DFT results

Q: What does one-shot HSE06 on r2SCAN+rVV10 orbitals and geometries give for a free-standing (001) film of 6 cation layers cut from polar orthorhombic (Pca21) ZrO2 (polar axis c, with 1 × (3 O replaced by 2 N) on each face per 27 Å² cell, faces named by its polarization as cut) (remark: not checked against measurements; the film left that phase as it relaxed, and what it became depends on the search; rough, as the bare film leaves this phase)?
A: The energy change from the bare film (per 3 O replaced by 2 N, taking up NH3 and giving off H2O, negative if favorable) is 4.888 eV.

Q: What does DFT-r2SCAN give for substitutional N at the O site in amorphous InGaZnO₄ quenched at 270 K/ps (at an O site originally bonded to Ga at 1.87 Å, Ga at 1.92 Å, In at 2.18 Å, Zn at 2.22 Å, Fermi level at the conduction band minimum, against ½N2 and ½O2) (remark: a learned potential made the glass; not checked against measurements, and a related check on crystals missed; one site in one model; may include the glass's own relaxation)?
A: The formation energy (charge +1) is 5.58 eV and the formation energy (charge -1) is 4.11 eV.

Q: What does r2SCAN ΔSCF give for an O atom (neighbours Ga at 1.89 Å (which has 4 O), In at 2.14 Å (5 O), In at 2.15 Å (5 O); 2.33 Å from the defect) at an O vacancy holding one H (charge -1; as H on metal; the missing O was bonded to 1 In, 1 Ga and 1 Zn; nearest metals In at 2.2 Å, In at 2.6 Å, Ga at 3.3 Å, Zn at 3.6 Å and Ga at 3.8 Å) in amorphous phase of In-Ga-Zn-O with 2:1:1 cation stoichiometry (remark: not checked against measurements; a learned potential made the glass; it may ionize in a larger cell; metals trap two of the electrons, and in HSE06 such forms are almost never as stable as charge +1; includes a lasting rearrangement of the glass; without the cell's charged background, about 0.2 eV higher per unit of positive charge)?
A: The core-level O 1s binding-energy shift (relative to its element's mean in the defect-free film) is 0.26 eV.

Q: What does rev-vdW-DF2 give for cyclic CH(O)CH₂CH₂CHCHCH₂CH₂CH adsorbed on the Rh(111) surface?
A: The shortest bond from adsorbate O to surface Rh is 2.10 Å, the shortest bond from adsorbate C to surface Rh is 2.10 Å, the O-C bond length within the adsorbate is 1.44 Å and the longest C-C bond length within the adsorbate is 1.54 Å.

Task: estimate the transition-state theory on HSE06-D3(BJ)//r2SCAN+rVV10 result for the reaction O-H* + SiHCl3 → O-SiCl3* + H2 (first ligand exchange) on α-cristobalite SiO₂(101) surface with 4.9 single silanol groups/nm² (1.63 nm² cell) (remark: r2SCAN+rVV10 missed its lab check on barriers).
Answer: log10 of the rate of crossing the barrier in s⁻¹ (from the gas at 1 Torr, per free site, 100 °C) -12.3, log10 of the rate of crossing the barrier in s⁻¹ (from the gas at 1 Torr, per free site, 200 °C) -9.6, log10 of the rate of crossing the barrier in s⁻¹ (from the gas at 1 Torr, per free site, 300 °C) -7.8, log10 of the rate of crossing the barrier in s⁻¹ (from the gas at 1 Torr, per free site, 400 °C) -6.5, log10 of the rate constant of crossing the barrier in s⁻¹ (from the adsorbed state, 100 °C) -7.6 and log10 of the rate constant of crossing the barrier in s⁻¹ (from the adsorbed state, 200 °C) -3.5

Task: estimate the rev-vdW-DF2 with HSE06 band edges result for W on Hf's site in 1T-HfS2 [P-3m1] (with the pure elements as reservoirs) (remark: not checked against measurements).
Answer: formation energy with Fermi level in mid gap 4.20 eV and most stable charge with Fermi level in mid gap 1 e

Q: What does DFT-r2SCAN give for tin replacing nitrogen at the intrinsic stacking fault on the (111) plane in BN (boron nitride) [F4̄3m] (charge -1)?
A: The Bader charge of Sn (on the site nearest the fault plane) is 0.55 e, the distance from Sn to its nearest atom (on the site nearest the fault plane) is 1.931 Å, the Bader charge of Sn (far from the fault) is 0.56 e and the distance from Sn to its nearest atom (far from the fault) is 1.923 Å.

Q: What does harmonic transition-state theory on r2SCAN+rVV10//rev-vdW-DF2 give for scission of N(CH₃)₂* into CH₃NCH₂* and H* on the (011) face of IrSi terminated by Si (axes b < a < c) (remark: the same calculation in rev-vdW-DF2 missed its lab check on barriers)?
A: The log10 of the forward rate constant in s⁻¹ (200 °C) is 6.4, the log10 of the forward rate constant in s⁻¹ (300 °C) is 7.4, the log10 of the forward rate constant in s⁻¹ (400 °C) is 8.1 and the log10 of the backward rate constant in s⁻¹ (300 °C, per site at unit coverages) is 8.4.